Calculated properties

r²SCAN on r²SCAN+rVV10 geometries predicts that a surface O atom (bonded to H and Zn, and to W of the adsorbate; 0.8 Å above the adsorbate-free surface's top heavy atom) beside the adsorbed product of the step O-H* + WF6 → O-WF5* + HF on hydroxyl-covered wurtzite-type ZnO(0001) bearing 5.6 bridge-bonded OH groups per square nanometer (adsorption density 0.92 nm⁻²) (remark: the slab has an unscreened polarization field; the product may have lower forms) has a net Bader charge of the oxygen atom in the ground state of -1.24 e.
PBEsol on HSE06 geometries gives an N vacancy (charge -2; spin moment 1 μB; 4.6 Å into the amorphous Si3N4 from the interface; nearest its centre are Si at 1.3 Å, Si at 2.0 Å and N at 2.5 Å) in a stack of SiO2/Si3N4 interface (remark: atoms' shifts narrowly missed their lab check; one small model of the interface; atoms move off their sites) a defect-induced Si 2p core-level binding-energy shift without final-state effects, for an individual atom 1.3 Å from the defect centre of -1.81 eV, a defect-induced Si 2p core-level binding-energy shift without final-state effects, for an individual atom 2.0 Å from the defect centre of -1.80 eV, a defect-induced N 1s core-level binding-energy shift without final-state effects, for an individual atom 2.5 Å from the defect centre of -1.04 eV, a defect-induced N 1s core-level binding-energy shift without final-state effects, for an individual atom 2.6 Å from the defect centre of -1.32 eV, an initial-state ΔBE(N 1s) due to the defect (single atom, lower ΔBE of 2 site types 2.7 Å from defect center) of -1.60 eV and a defect-induced initial-state N 1s binding-energy shift for one atom 2.7 Å from the defect center (higher-valued of 2 site types at that distance) of -1.03 eV.
r²SCAN+rVV10 predicts that (001)-oriented polar orthorhombic Hf0.5Zr0.5O2 (space group Pca2_1) between short-circuited (110)-oriented tungsten electrodes (8 cation monolayers of ordered alloy, misfit taken up by straining the bcc W, abrupt interfaces, no domain walls, 1/2 ML of F added at the top interface (ML = one per outermost cation), downward polarization referred to cubic fluorite) (remark: not checked against measurements) has an out-of-plane electric field E_film (negative if opposed to the polarization P) of 2.5 MV/cm.
RPBE//rev-vdW-DF2 predicts that the reaction Al(acac)(CH3)* → Al(acac)* + CH3* on Al-terminated RuAl(100) (acac: acetylacetonate) has an activation energy from the adsorbed reactant of 1.75 eV.
r²SCAN ΔSCF predicts that an In atom (neighbours O at 2.12, 2.18, 2.23, 2.28 and 2.30 Å; H at 1.91 Å; nearest metal In at 3.15 Å; 1.91 Å from the defect) at interstitial H (charge -1; as H on metal; nearest metals In at 1.9 Å, In at 1.9 Å, In at 3.0 Å, In at 3.1 Å and In at 3.4 Å) in non-crystalline In-Zn oxide of metal composition In:Zn = 2:1 (remark: not checked against measurements; a learned potential made the glass; the structure isn't a minimum in HSE06; usually not the lowest form at this charge; without the cell's charged background, about 0.2 eV higher per unit of positive charge) has a core-electron binding energy shift ΔCEBE of In 3d from the In mean in the defect-free film of -0.13 eV.
DFT-r2SCAN gives cubic NiP2 (Pa-3) (r2SCAN structure) (remark: its Fermi surface is small, so slight doping could change this greatly; it has a gap, or nearly one, in some functional, so may be no metal) a v_F (Fermi-surface average) of 2.74 ×10⁵ m/s.
DFT-r2SCAN gives a (110) slab of gallium(III) antimonide (F-43m, No. 216) (slab thickness 19.5 Å, 1×1 surface unit cell, geometry optimized, interplanar distance at the cut 2.17 Å, mixed Ga/Sb termination on both faces, uppermost Sb atom) an outward displacement from the ideal bulk position of 0.26 angstrom, a lateral displacement relative to the bulk-terminated position of 0.20 angstrom, a QTAIM atomic charge of -0.29 e and a shortest antimony-gallium distance of 2.634 angstrom.
r²SCAN on r²SCAN+rVV10 geometries predicts that intact adsorbed MeCHO on clean Co(0001) surface (adsorption density 1.19 nm⁻²) has a work function of the adsorbate-covered surface of 4.28 eV.
rev-vdW-DF2//r²SCAN+rVV10 gives the removal of one surface atom as SiF(g) on Si(111), with one H on each top Si atom, after adsorbing 0.9 HF per nm² (1.15 nm² cell) (remark: not checked against measurements; a rebuilt layer, which a real surface needn't reach; an upper bound) a ΔE_rem (minimum over sites found, any ligands supplied by the surface) of 5.85 eV.
rev-vdW-DF2//r²SCAN+rVV10 gives initially unpassivated molybdenum (100) surface with nitrogen adsorbed to an areal density of 5.1 atoms/nm² (simulation cell with a 0.79 nm² cross-section parallel to the surface) (remark: r2SCAN+rVV10 missed its lab check on level shifts; r2SCAN+rVV10's magnetism here may be an artefact) an electron work function of 3.81 eV and a work function shift with respect to the unmodified surface of -0.54 eV.
ωB97M-V//ωB97X-D3(BJ) gives the Cl⁻ + Al(NH2)2 dissociation channel of isolated AlCl(NH2)2⁻ (remark: not checked against measurements; the ion is at best metastable) a dissociation energy D_0 of 1.65 eV.
ωB97M-V/C-PCM//B3LYP-D4 predicts that the aqueous reaction HF + SiH2F(GeH3) → SiH2F2 + GeH4 (undissociated molecules at 1 mol/L in pure water, no explicit solvent) (remark: checked against only a few measurements) has a reaction free energy at 25 °C of -133.3 kJ/mol.
transition-state theory on r²SCAN+rVV10 predicts that the reaction [C2H5O]* + Ru(EtCp)2 → EtCp* + [C2H5O]Ru(EtCp) (Ru(EtCp)2 = bis(ethylcyclopentadienyl)ruthenium) at a full inhibitor layer of ethanol (bound by EtOH → C2H5O* + ½ H2; 4.7 per nm²) on clean Cu(111) surface (1.48 nm² supercell, gas pressure 10 Pa) (remark: not checked against measurements; from a constrained structure, not a true saddle; with estimated vibrations) has a lg(r_net / s⁻¹) per site, competing pathways excluded, T = 150 °C of -23.1, a lg(r_net / s⁻¹) per site, competing pathways excluded, T = 250 °C of -18.5 and a lg(r_net / s⁻¹) per site, competing pathways excluded, T = 350 °C of -15.5.
r²SCAN+rVV10 predicts that AlCl3 adsorbed on bare TiN(100) (coverage 0.86 per nm², intact) (remark: this method missed its lab check) has an energy of adsorption from half an isolated Al2Cl6 molecule of -2.29 eV.
RPBE//rev-vdW-DF2 gives CHCCHCCCH* + O* -> CHCCCHCC* + OH* on Ru (10-11) (remark: not checked against measurements) a reaction energy with each species adsorbed separately of 0.53 eV.
DFT-r2SCAN gives an In atom (neighbours O at 2.08, 2.15, 2.19, 2.21, 2.24 and 2.39 Å; nearest metal In at 3.18 Å; 3.15 Å from the defect) at interstitial H (charge +1; as a hydroxyl; nearest metals Ga at 2.3 Å, Ga at 2.3 Å, Ga at 2.5 Å, Ga at 2.9 Å and In at 3.2 Å) in non-crystalline In-Ga oxide of metal composition In:Ga = 1:1 (remark: not checked against measurements; a learned potential made the glass; without the cell's charged background, about 0.2 eV higher per unit of positive charge; with the core hole its sign may differ) an initial-state In 1s binding energy relative to the average for indium in the defect-free film of 0.03 eV and an initial-state In 1s core-level shift (CLS) from the same atom's binding energy in the pristine structure of 0.45 eV.
transition-state theory on optB88-vdW//r²SCAN+rVV10 gives the reaction O-H* + HfI4 → O-HfI3* + HI at a full inhibitor layer of butanethiol (bound by BuSH + OH* → C4H9S* + H2O; 3.3 per nm²) on a-HfO2 with a surface OH coverage of 6.7 per nm² (1.19 nm² supercell, gas pressure 10 Pa) (remark: not checked against measurements; one patch of a glass that a learned potential made; with estimated vibrations) a log k (base 10, k in s⁻¹) for the surface reaction from the adsorbed state at 250 °C of -0.1.
r²SCAN+rVV10 predicts that an unsupported (001) nanosheet comprising 7 cationic layers of m-ZrO2 (P21/c) (pristine surface) (remark: not checked against measurements) has a layer-averaged cation Bader charge (cation layer 1 from the surface, mean of top and bottom) of 2.60 e, a layer-averaged cation Bader charge (cation layer 2 from the surface, mean of top and bottom) of 2.67 e, a layer-averaged cation Bader charge (cation layer 3 from the surface, mean of top and bottom) of 2.67 e and a layer-averaged cation Bader charge (cation layer 4 from the surface, mean of top and bottom) of 2.67 e.
transition-state theory on optB88-vdW//r²SCAN+rVV10 predicts that the reaction [C5H4N]* + Hf(MeCp)2Me(OMe) → Me* + [C5H4N]Hf(MeCp)2(OMe)* (Hf(MeCp)2Me(OMe) = methoxo(methyl)bis(methylcyclopentadienyl)hafnium) at a full inhibitor layer of pyridine (bound by pyridine → C5H4N* + ½ H2; 4.7 per nm²) on clean W(110) surface (1.48 nm² supercell, gas pressure 10 Pa) (remark: not checked against measurements; from a constrained structure, not a true saddle; the final products' energy is unknown; with estimated vibrations) has a lg(r_net / s⁻¹) per site, competing pathways excluded, T = 150 °C of -47.1, a lg(r_net / s⁻¹) per site, competing pathways excluded, T = 250 °C of -39.1 and a lg(r_net / s⁻¹) per site, competing pathways excluded, T = 350 °C of -33.6.
LDA on r²SCAN+rVV10 geometries gives the 180° domain wall parallel to (21-30) in Al0.546Sc0.454N (wurtzite, P6_3mc) (IDB* structure, kink-kink separation 2.5 cells, kink-mediated wall motion using the existing kinks, one random occupation of 216 sites) (remark: not checked against measurements) a domain wall energy of 188 mJ/m².
r²SCAN+rVV10 predicts that Pca2₁ HfO2 with 6.25% V on cation sites and 3.12% N on anion sites (zero external stress, random alloy modelled by one Hf30V2O62N2 SQS) has a mean Bader charge on V atoms of 2.19 e, a mean Bader charge on Hf atoms of 2.73 e, a mean Bader charge on O atoms of -1.35 e and a mean Bader charge on N atoms of -1.19 e.
HSE06 on r²SCAN geometries gives the (111) coherent twin boundary in gallium monoarsenide (F-43m, No. 216) (rotation twin, +3% strain along the plane normal (tension positive), mechanical work at that constant stress taken into account) (remark: not checked against measurements) a fault energy per unit area of 16.6 mJ/m².
DFT-HSE06 predicts that Ge on Si's site next to a vacancy of C in 4H-SiC (P63mc) (4H polytype, charge -1, spin 1/2, on the hexagonal site of C and the hexagonal site of Si, about C1 symmetry, nucleus: Si with 3 C at 1.91 to 2.02 Å and 1 Si at 2.56 Å, 2.96 Å from the atom with the most spin) (remark: the isotropic part lacks core polarization) has a Si-29 contact hyperfine constant of 13.9 MHz and an anisotropic ²⁹Si hyperfine constant b (A∥ = a + 2b) of -2.04 MHz.
LAK on r²SCAN geometries predicts that an O atom (bonded to 1 In, 1 Ga and 1 Zn at 1.93 to 2.06 Å) in amorphous InGaZnO4 (pristine, quenched model 6) (remark: such values missed their lab check; a learned potential made the glass) has a ¹⁷O quadrupole coupling C_Q (eQV_zz/h) of 4.34 MHz.